Simulation summary

Compound  Space group  Method  Result
Ag2 F2 I1 Tl1  P21/m  r2SCAN  electrons per atom (filled shells, I 5p) 5.4; band centre from the valence band top (filled shells, I 5p) -2.61 eV; electrons per atom (filled shells, F 2p) 5.7; band centre from the valence band top (filled shells, F 2p) -3.91 eV
C26H20N6O12  P-1  r2SCAN+rVV10  mean Bader basin volume (C) 9.2 Å³; mean Bader basin volume (H) 5.6 Å³; mean Bader basin volume (O) 16.6 Å³; mean Bader basin volume (N) 9.2 Å³
BaTb2Te4  Pnma  r2SCAN+rVV10  bulk modulus 44 GPa
Be1 Cs3 F5  I4/mcm  r2SCAN shifted to the HSE06 gap  onset of direct absorption at 1 per μm 8.78 eV; calculated onset above band gap 0.75 eV; onset of direct absorption at 10 per μm 9.46 eV; direct absorption at 589 nm 0.00 per μm; efficiency of an ideal solar cell 0.5 μm thick by direct absorption 0.0 %
Ga3 Rh1 Sc4  Pmm2  r2SCAN  volume 19.0 Å³/atom
D024 HfPd3  P63/mmc  r2SCAN  mean Bader charge (Hf) 1.86 e; mean Bader charge (Pd) -0.62 e
Co1 Ga1 Y4  C2/c  r2SCAN  quadrupole coupling size (Ga) 29.2 MHz; highest NQR line (Ga) 14.7 MHz
Cu3 Ti8 Zn1  P4/mmm  r2SCAN  states at the Fermi level per eV per atom of its element (Ti 3d) 0.54; states at the Fermi level per eV per atom of its element (Cu 3d) 0.068; states at the Fermi level per eV per atom of its element (Zn 3d) 0.015
cubic PbMn7O12  -  r2SCAN+U  unscreened plasma energy of free electrons 2.75 eV; sunlight absorbed by an opaque piece 71 %; daylight through a 10 nm film 69 %; mean interband ε2 from 800 to 2500 nm 6.6
Ca2 Ni2 Si1  C2/c  r2SCAN  nearest neighbours (Ni–Si) 2.31 Å; nearest neighbours (Ca–Ni) 2.91 Å
Cs1 P1 S2 Se1  Immm  r2SCAN+rVV10  hole mass (along a) 0.99 m_e; hole mass (along c) 2.4 m_e; hole mass (along b) 5.1 m_e
Co1 Ir1 Sc1 Ti1  F-43m  r2SCAN  formation energy -0.73 eV/atom